polar orthorhombic (Pca21) ZrO2 with Ba on 3.12% of the cation sites and Ta on 6.25% of the cation sites, stress-free, one quasi-random Zr29Ta2BaO64 cell, single domain, axis 1 the long one and 3 along the polarization as counted from fluorite / DFT (PBEsol) (remark: not checked against measurements) / piezoelectric charge constant d33: -2.8 pm/V / piezoelectric charge constant d31: -3.6 pm/V / piezoelectric charge constant d32: -2.8 pm/V / piezoelectric charge constant d15: -2.9 pm/V / piezoelectric charge constant d24: 11.1 pm/V / d33,f (clamped film, along c): -4.92 pm/V
polar orthorhombic (Pca21) HfO2 with Nb on 6.25% of the cation sites and N on 3.12% of the anion sites, stress-free, one quasi-random Hf30Nb2O62N2 cell, single domain, axis 1 the long one and 3 along the polarization as counted from fluorite / DFT (LDA) (remark: not checked against measurements) / piezoelectric charge constant d33: -2.1 pm/V / piezoelectric charge constant d31: -2.0 pm/V / piezoelectric charge constant d32: -2.0 pm/V / piezoelectric charge constant d15: -2.3 pm/V / piezoelectric charge constant d24: 8.2 pm/V / d33,f (clamped film, along c): -3.47 pm/V
Zn-Ta co-doped wurtzite AlN with 25% Zn and 12.5% Ta on the cation sites, stress-free, one quasi-random Al30Zn12Ta6N48 cell, single domain / DFT (r2SCAN) (remark: the same calculation in r2SCAN+rVV10 missed its lab check) / piezoelectric charge constant d33: 8.1 pm/V / piezoelectric charge constant d31: -3.0 pm/V / piezoelectric charge constant d15: -2.6 pm/V / d33,f (clamped film, along c): 5.74 pm/V
Gd,Sc-codoped polar orthorhombic (Pca2_1) ZrO2 with Gd on 3.12% and Sc on 3.12% of the cation sites and compensating vacancies on 1.56% of the O sites, stress-free, one quasi-random Zr30GdScO63 cell, single domain, axis 1 the long one and 3 along the polarization as counted from fluorite / hybrid DFT (HSE06) (remark: not checked against measurements) / piezoelectric charge constant d33: -1.4 pm/V / piezoelectric charge constant d31: -3.7 pm/V / piezoelectric charge constant d32: -2.3 pm/V / piezoelectric charge constant d15: -3.7 pm/V / piezoelectric charge constant d24: 7.9 pm/V / d33,f (clamped film, along c): -3.12 pm/V
wurtzite GaN with Dy on 33.3% of the cation sites, stress-free, one quasi-random Ga32Dy16N48 cell, single domain / DFT (LDA) (remark: the same calculation in r2SCAN+rVV10 missed its lab check) / piezoelectric charge constant d33: 16.0 pm/V / piezoelectric charge constant d31: -7.1 pm/V / piezoelectric charge constant d15: -5.8 pm/V / d33,f (clamped film, along c): 8.13 pm/V
B-Lu co-doped wurtzite AlN with 16.7% B and 16.7% Lu on the cation sites, stress-free, one quasi-random Al32B8Lu8N48 cell, single domain / r²SCAN+rVV10 (remark: this method missed its lab check) / piezoelectric charge constant d33: 9.4 pm/V / piezoelectric charge constant d31: -3.9 pm/V / piezoelectric charge constant d15: -2.3 pm/V / d33,f (clamped film, along c): 5.98 pm/V
Al,Ga-codoped polar orthorhombic (Pca2_1) Hf0.5Zr0.5O2 with Al on 6.25% and Ga on 6.25% of the cation sites and compensating vacancies on 3.12% of the O sites, stress-free, one quasi-random Hf14Zr14Al2Ga2O62 cell, single domain, axis 1 the long one and 3 along the polarization as counted from fluorite / DFT (r2SCAN) (remark: not checked against measurements; the polar phase is strongly distorted) / piezoelectric charge constant d33: -2.2 pm/V / piezoelectric charge constant d31: -3.9 pm/V / piezoelectric charge constant d32: -1.9 pm/V / piezoelectric charge constant d15: -4.0 pm/V / piezoelectric charge constant d24: 10.0 pm/V / d33,f (clamped film, along c): -3.79 pm/V
wurtzite Al0.83Sc0.17N with Lu on 8.33% of the cation sites, stress-free, one quasi-random Al36Sc8Lu4N48 cell, single domain / DFT (PBEsol) (remark: the same calculation in r2SCAN+rVV10 missed its lab check) / piezoelectric charge constant d33: 17.5 pm/V / piezoelectric charge constant d31: -6.6 pm/V / piezoelectric charge constant d15: -3.0 pm/V / d33,f (clamped film, along c): 10.08 pm/V